CdMn$_2$Ti$_3$(001) slab (space group P4/mmm), nonmagnetic calculation
functional: r2SCAN meta-GGA
surface energy: 1.19 J/m²

ThAgCsS$_3$(130) slab (space group Cmcm)
functional: r²SCAN+rVV10
surface energy: 0.56 J/m²

Al8BiAs7 (space group F-43m), (100) surface
functional: r2SCAN meta-GGA
surface energy: 1.03 J/m²

BaCu2O2 (space group I41/amd), (103) surface
functional: r²SCAN+U
surface energy: 0.73 J/m²

SnCdCu$_2$Te$_3$Se(021) slab (space group Cm)
functional: r2SCAN meta-GGA
remark: may be polar
surface energy: 0.36 J/m²

kotulskite (PdTe) (space group P63/mmc), (21-30) surface
functional: r²SCAN+rVV10
surface energy: 0.73 J/m²

chalcopyrite GaCuS$_2$(102) slab (space group I-42d)
functional: r2SCAN meta-GGA
surface energy: 0.61 J/m²

Mg5In3 (space group Fmmm), (012) surface
functional: r²SCAN+rVV10
surface energy: 0.66 J/m²

ZnMg$_2$Sc(114) slab (space group I4/mmm)
functional: r2SCAN meta-GGA
surface energy: 1.13 J/m²

icosahedral boron arsenide (B$_6$As), (20-25) surface
functional: r2SCAN meta-GGA
surface energy: 2.95 J/m²

LiLa2SbO6 (space group P21/c), (011) surface
functional: r2SCAN meta-GGA
remark: perhaps lowered by a distortion
surface energy: 1.16 J/m²

LaYIn6 (space group P4/mmm), (001) surface
functional: r2SCAN meta-GGA
surface energy: 0.80 J/m²